Calculated properties

With r2SCAN meta-GGA, we obtain for RuO2 in P42/mnm (+2% biaxial strain in the (110) plane) an electron-phonon coupling constant λ of 0.504 and an electrons' mean free path at 300 K of 5.548 nm.
Calculations on MgSc2In in Fm-3m with DFT (PBEsol) yield an electron-phonon coupling constant λ of 0.159 and an electrons' mean free path at 300 K of 7.522 nm.
Calculations on CoGa2 in P4/mmm ((110) plane strained biaxially by +2%, remaining dimensions unchanged) with r2SCAN meta-GGA yield an electron-phonon coupling constant λ of 0.386 and an electrons' mean free path at 300 K of 10.68 nm.
With r2SCAN meta-GGA, we obtain for W2PtIr in Amm2 (on the lattice of W2PtAg) (remark: doubtful: the k-mesh, or the interpolation on it, may be too coarse) an electron-phonon coupling constant λ of 1.013 and an electrons' mean free path at 300 K of 2.086 nm.
With DFT (PBEsol), we obtain for Co3NiSi8 in Pm-3m (+4.5% biaxial strain in the (110) plane, other dimensions held) an electron-phonon coupling constant λ of 0.432 and an electrons' mean free path at 300 K of 8.615 nm.
With DFT (PBEsol), we obtain for Rh3Al in Pm-3m an electron-phonon coupling constant λ of 0.505 and an electrons' mean free path at 300 K of 3.938 nm.
Calculations on SrZnInGa2 in Imm2 with r2SCAN meta-GGA yield an electron-phonon coupling constant λ of 0.346 and an electrons' mean free path at 300 K of 13.13 nm.
Calculations on CdAlB4 in Immm (at the lattice parameters of MgAlB4) with DFT (PBEsol) yield an electron-phonon coupling constant λ of 0.302 and an electrons' mean free path at 300 K of 30.06 nm.
Calculations on TiMo3 in Immm with r2SCAN meta-GGA yield an electron-phonon coupling constant λ of 0.320 and an electrons' mean free path at 300 K of 11.09 nm.
With r2SCAN meta-GGA, we obtain for LaCoAl in C2/m an electron-phonon coupling constant λ of 0.501 and an electrons' mean free path at 300 K of 3.527 nm.
Calculations on ZrTaAl in Imma with r2SCAN meta-GGA yield an electron-phonon coupling constant λ of 0.736 and an electrons' mean free path at 300 K of 2.382 nm.
With r2SCAN meta-GGA, we obtain for SrAg2GaSn in Imm2 an electron-phonon coupling constant λ of 0.633 and an electrons' mean free path at 300 K of 5.085 nm.